Calculations on rhombohedral tantalum tungsten molybdenum phosphide TaWMoP3 in #146 with PBEsol yield a frequency of the lowest Γ-point optical mode (negative values denote imaginary frequencies) of 151.3 cm⁻¹, an e-ph resistivity at room temperature (I ∥ ab) of 19.38 micro-ohm cm, a c-axis resistivity due to electron-phonon scattering at room temperature of 9.912 micro-ohm cm, a total EPC strength λ of 0.323 and a mean free path of electrons at room temperature of 7.665 nm.